compound, symmetry, method, E_form [eV/atom]
CuCr₂S₄ (copper chromium sulfide), No. 55, PBE, -0.3
YNbN₂I₂, No. 12, r2SCAN+rVV10, -1.4